Calculated properties

We ran HSE06+D3(BJ) on a neutral W-on-Mo antisite in WTiMo2S8 in Imm2 (24-atom cell, from the pure elements) (remark: doubtful: it includes the strain energy of another functional's geometry) and found that its defect formation energy is 0.1 eV. We ran BEEF-vdW on a neutral Sb vacancy (site 2 of 3) in La4Ni3Sb8 in #42 (30-atom supercell, referenced to the pure elements) (remark: doubtful: it includes the strain energy of another functional's geometry) and found that its defect formation energy is 1.1 eV.